Simulation summary

- initially clean monoclinic ZrO<sub>2</sub>(-111) with 10.5 HBr per nm² adsorbed, removal of one surface atom as H2O(g), 1.33 nm² cell: rev-vdW-DF2//r2SCAN+rVV10 (remark: not checked against measurements; a rebuilt layer, which a real surface needn't reach; an upper bound) removal energy of the most easily removed site found, with surface species providing any ligands 0.75 eV
- a-SiO<sub>2</sub> (4.1 OH/nm²), reaction O-H* + MoCl5 → O-MoCl4* + HCl, 1.45 nm² cell: HSE06-D3(BJ)//r2SCAN+rVV10 (remark: not checked against measurements; one patch of a glass that a learned potential made; the slab has a lower form) ΔE<sub>r</sub> for forming the adsorbed products from the non-interacting reactants -0.71 eV, energy of the separated products relative to the separated reactants -0.35 eV, ΔE, separated reactants → separated products, annealed surface -0.62 eV, desorption energy of the gaseous by-product 0.37 eV